First-principles data

At the r2SCAN+U level, orthorhombic ScMnF₇ (No. 74) shows a magnetic moment of 0.00 Bohr magnetons per atom.